Simulation summary

FeCoNi2 in I4/mmm / PBEsol / E_form -0.06 eV per atom